Calculated properties

| compound | space group | case | theory | remark | result | experimental value |
|---|---|---|---|---|---|---|
| niobium germanide Nb10Ge7 | #162 | Vac_Nb^{0} defect (site 2 of 3), 34-atom host supercell | r2SCAN+SOC | - | density of states within about 0.4 eV of the Fermi level 0.516 states/eV per atom | - |
| strontium gold phosphide Sr8AuP5 | #82 | Vac_P^{0} defect (site 1 of 2), 28-atom host supercell | r2SCAN | - | net spin moment of the cell 1 μB; largest spin moment on one atom 0.104 μB | - |
| intermetallic Pt5Zn4Ga | #123 | (101) slab, 5.6 Å thick film | r2SCAN | doubtful: it includes the strain energy of another functional's geometry | surface energy 1.5 J/m² | - |
| V2W6CN7 | P3m1 | - | HISS | - | density of states within about 0.4 eV of the Fermi level 0.341 states/eV per atom | - |
| scandium indium fluoride Sc2InF7 | #65 | - | PBEsol | - | onset of strong absorption (10 per μm) 4.393 eV; reflectance at 589 nm 8.670 %; refractive index at 589 nm 1.835; extinction coefficient at 589 nm 0.000; refractive index at 193 nm 1.644; extinction coefficient at 193 nm 0.303 | - |
| intermetallic La4Pd2Ag5 | #10 | (001) slab, 8.9 Å thick film | HSE06 | doubtful: it includes the strain energy of another functional's geometry | surface energy 1.0 J/m² | - |
| In3N2P | Cc | neutral O interstitial, 36-atom cell, from the pure elements | r2SCAN | - | defect formation energy -1.1 eV | - |
| V2Se3 | Cm | Ti substituting for V (site 2 of 3), 1 in 12 | HSE06 | - | theoretical widest gap near the Fermi level 0.763 eV; theoretical gap between filled and empty levels 0.763 eV; net spin moment of the cell 23 μB; largest spin moment on one atom 2.550 μB | - |
| thorium ruthenium silicide ThRuSi3 | #107 | - | PBEsol | - | density of states within about 0.4 eV of the Fermi level 0.392 states/eV per atom | - |
| potassium lithium copper chloride KLiCu2Cl4 | #23 | Vac_Cl^{0} defect, 32-atom host supercell | r2SCAN+D3(BJ) | - | net spin moment of the cell 1 μB | - |
| Pd8Cu | I4/mmm | (110) surface, 17.3 Å film | PET-OMat-S (machine-learned potential) | - | surface energy 1.5 J/m² | - |
| TaW3Mo4 | Immm | (100) surface, 7.9 Å film | HISS | - | work function 4.0 eV | - |
| lead sulfide PbS | #194 | (11-20) slab, 10.2 Å thick film | revTPSS | - | work function 4.2 eV | PbS (Fm-3m): work function 4.8 eV |
| intermetallic RuCo6 | #148 | (10-11) slab, 12.4 Å thick film | HSE06 | - | work function 4.4 eV | - |
| Cs2TeCl4I2 | I4/mmm | - | PBEsol | - | elastic constant C13 9.04 GPa; elastic constant C33 12.21 GPa; elastic constant C44 5.77 GPa; Poisson's ratio (Hill average) 0.303; longitudinal speed of sound in a polycrystal 2.088 km/s; transverse speed of sound in a polycrystal 1.110 km/s | - |
| zinc-blende MgSe | - | Ni_Mg defect, 1-in-27 replacement | vdW-DF-C09 | - | net spin moment of the cell 2 μB; largest spin moment on one atom 1.364 μB | - |
| La1 O6 Pb1 Sb1 | #149 | - | PBEsol | - | bulk modulus 125 GPa | - |
| intermetallic Co10Ni3Pt3 | #44 | - | MACE-MPA-0 (machine-learned potential) | - | shear modulus (Hill average) 108.6 GPa; Young's modulus (Hill average) 279.3 GPa; highest zone-centre vibration of the computed cell 244.2 cm⁻¹; energy of mixing from Co5Pt3 and Co5Ni3 in the Cmmm structure 7.259 meV/atom; Poisson's ratio (Hill average) 0.287; longitudinal speed of sound in a polycrystal 5.573 km/s | - |
| intermetallic Sc3Ru2Pt | #123 | - | r2SCAN+SOC | - | density of states within about 0.2 eV of the Fermi level 0.418 states/eV per atom | - |
| tetragonal WO3 | #129 | - | r2SCAN | - | lattice constant a 5.327 Å; density 6.869 g/cm³ | a = 5.25, c = 3.915 Å (α (tetragonal), phase stable 720 to 900 C); WO3 (P21/c): density 7.16 g/cm³ |
| beta-Mn-type Mo3Al2C | - | vanadium replacing Mo, 1-in-12 replacement | HISS | doubtful: the cells may differ in a second way, such as a distortion that only some of them made, so their differences needn't come from the stated change | density of states within about 0.4 eV of the Fermi level 0.398 states/eV per atom | - |
| O8 Si1 Sr1 V2 | #147 | (10-10) slab, 4.6 Å thick film | HSE06 | - | mean distance to the nearest neighbour 1.772 Å; distance between the film's outermost nuclei 3.020 Å; shortest distance between two atoms 1.603 Å | - |
| Ta4Mo3 | I4/mmm | neutral Ta vacancy (8-fold site), 35-atom cell | r2SCAN | - | mean outward shift of the defect site's first shell of neighbours -0.056 Å; largest shift of a host atom 0.064 Å | - |
| lanthanum scandium palladium oxide La2ScPdO6 | #12 | - | OFR2 | doubtful: the average over energy may be far from the value at the Fermi level itself, and can even change the other way | density of states within about 0.4 eV of the Fermi level 0.249 states/eV per atom | - |
| cesium lithium magnesium sulfide CsLiMgS2 | #119 | (100) slab, 8.3 Å thick film | r2SCAN | - | ionization potential 5.3 eV | - |
| Po1 Sr1 | #225 | (001) slab, 16.9 Å thick film | PBEsol+SOC | doubtful: it includes the strain energy of another functional's geometry | surface energy 0.3 J/m² | - |
| intermetallic AgCu5 | #123 | (110) slab, 3.7 Å thick film | BEEF-vdW | - | work function 4.8 eV | - |
| intermetallic Cu2Zn3 | #43 | - | HSE06 | - | density of states within about 0.2 eV of the Fermi level 0.181 states/eV per atom | - |
| intermetallic Au3Cu13 | #38 | Ag_Au defect (next to 2 Au and 10 Cu), 1-in-6 replacement | r2SCAN+SOC | doubtful: it includes the strain energy of another functional's geometry | substitution energy 0.4 eV | - |
| intermetallic Nb2Mn3Pt | #166 | Pt_Nb^{0} defect, 24-atom host supercell | PBEsol | - | mean outward shift of the defect site's first shell of neighbours -0.023 Å; largest shift of a host atom 0.189 Å | - |
| Ca3 S1 Te2 | #164 | (11-20) slab, 8.6 Å thick film | SCAN+rVV10 | doubtful: it includes the strain energy of another functional's geometry | surface energy 0.8 J/m² | - |
| intermetallic TiPt2Ga | #194 | - | PET-OMat-S (machine-learned potential) | without LO-TO splitting | top optical phonon 231 cm⁻¹ | - |